| Crystal | Symmetry | Case | Functional | Remark | Result |
|---|---|---|---|---|---|
| Ga₆Te₂Se₃S | P3m1 | - | rev-vdW-DF2 | without LO-TO splitting | highest-frequency Γ mode without LO–TO splitting 297 1/cm |
| Sc₂S₂Te | I4/mmm | - | r2SCAN+rVV10 | - | hole effective mass (harmonic mean over directions) 0.417 m_e |
| HgCu2SbS4 | I-42m | - | PET-MAD-S 1.6 (machine-learned potential) | - | C11 78.84 GPa; C12 58.52 GPa; C13 58.60 GPa; C33 82.08 GPa; C44 0.03 GPa |
| Co2HfSi2 | I4/mmm | +2% uniaxial strain along [110] | r2SCAN+rVV10 | - | N(E) within ~0.2 eV of EF 0.490 states/eV per atom |
| Ba₂CaMgCd₂P₂As₂ | Cm | - | PBEsol | - | hole effective mass (harmonic mean over directions) 0.256 m_e |
| Cs2YInI6 | P4/mmm | - | PBEsol | - | N(E) within ~0.2 eV of EF 0.110 states/eV per atom |
| CdBe₃S₃Te | R3m | - | HSEsol | - | calculated direct gap Eg,dir 2.164 eV |
| PdNiSi | P4/nmm | - | r2SCAN | - | N(E) within ~0.2 eV of EF 0.131 states/eV per atom |
| CaBiF₆ | P3̄ | - | SevenNet-l3i5 (machine-learned potential) | doubtful | bulk elastic modulus 38 GPa |
| Zn3Se2Te | P3m1 | - | HSEsol | - | calculated direct gap Eg,dir 1.333 eV; hole effective mass (harmonic mean over directions) 0.274 m_e |
| Mo4Ag3 | Fmmm | - | HISS | - | N(E) within ~0.2 eV of EF 0.576 states/eV per atom |
| C₃H₆N₈ | P1̄ | - | HSE06+D3(BJ) | - | calculated direct gap Eg,dir 5.328 eV |